At the r2SCAN+rVV10 level, bis(tert-butylimido)bis(dimethylamido)molybdenum adsorbed on Si(100)-(2×1), with one H on each dimer atom (2.36 nm² cell) shows a d(H_ads–Si_surf), shortest of 3.19 Å.
At the r2SCAN+rVV10 level, bis(cyclopentadienyl)ruthenium adsorbed on a-SiO2 with 4.1 F/nm² (1.45 nm² cell) (remark: one patch of a glass that a learned potential made; the slab has a lower form) shows a d(H_ads–Si_surf), shortest of 2.98 Å and a q_Bader of the adsorbed molecule of 0.03 e.